r2SCAN predicts that neutral interstitial Ni (Ni(i)) in TlNiGaF6 [P312, #149] (27-atom cell) (remark: doubtful) has a calculated largest energy gap near the Fermi level of 0.625 eV.

MACE-MPA-0 (machine-learned potential) predicts that a Sn-on-Cr substitution (SnCr) in NbCrN [P4/nmm, #129] (1 in 8) has a substitution energy E_sub of 2.03 eV.

r2SCAN+D3(BJ) predicts that a Sr3Pt4Ge2(1 1 0) slab [C2/m, #12] (7.9 Å film) has a vacuum work function of 3.18 eV.

rVV10 gives PuCoC2 [Amm2, #38] a D(E) averaged from about 0.2 eV below to about 0.2 eV above EF of 1.461 states/eV per atom, a mean Fermi velocity ⟨vF⟩ of 0.894 10⁵ m/s, a spin polarisation in the vicinity of the Fermi level of 89.30 % and a largest local magnetic moment (spin contribution) of 4.542 μ_B.

HSEsol predicts that ZrV3Mo2N6 [P3m1, #156] has a D(E) averaged from about 0.4 eV below to about 0.4 eV above EF of 0.390 states/eV per atom.

PBEsol predicts that a film with its surfaces parallel to the (010) planes of Mg2PtAg3O6 (about 14 Å thick ({11-20} on the underlying hexagonal axes), with Ba for the outermost Mg) has a D(E) averaged from about 0.2 eV below to about 0.2 eV above EF of 0.568 states/eV per atom.

PET-OMat-S (machine-learned potential) predicts that a Fe-on-Mn substitution (FeMn) (15-fold site) in Mn5Si3 [P63/mcm, #193] (1 in 20) has a substitution energy E_sub of 0.13 eV.

HSE06 gives an IrGe2(1 1 0) slab [Fm-3m, #225] (12.5 Å film) (remark: doubtful: it includes the strain energy of another functional's geometry) a specific surface energy of 1.14 J m⁻².